DFT results

Q: What does DFT-PBEsol give for sodium magnesium aluminum selenide (NaMg₂AlSe₄) (#121)?
A: The volume is 26 Å³ per atom.

Q: What does DFT-HSE06 give for strontium bismuth sulfide (SrBi₂S₆) (#162) (uniaxial [11̄00] strain of +2%, laterally clamped)?
A: The computed band gap is 0.7 eV.

Task: estimate the rMS-RPBEl result for ruthenium silicide (Ru₂Si₃) (#194).
Answer: density of states within about 0.2 eV of the Fermi level 0.513 states/eV per atom

Q: What does PET-MAD-S 1.6 (machine-learned potential) give for KAuCl2 (P63/mmc)?
A: The volume is 37 Å³ per atom.

Task: estimate the DFT-PBEsol result for titanium zirconium silicide (TiZr₂Si₂) (#127) (remark: without LO-TO splitting).
Answer: highest zone-center phonon 429 cm⁻¹

Task: estimate the DFT-HSE06 result for Pb4CdS3Se2 (I4mm).
Answer: formation energy -0.6 eV per atom

Task: estimate the DFT-HSE06 result for In6PAs4Sb (Pmm2).
Answer: computed smallest direct gap 0.312 eV

Q: What does HLE17 give for Al6PAs5 (C222)?
A: The hole mass (harmonic mean over directions) is 0.308 m_e.